Computed values

Compound; Symmetry; Method; Calculated band gap [eV]
YCoOsGe2; I-4m2; WC; 0.0
Cs2SnBrCl3I2; Cm; PBE0-1/3; 3.5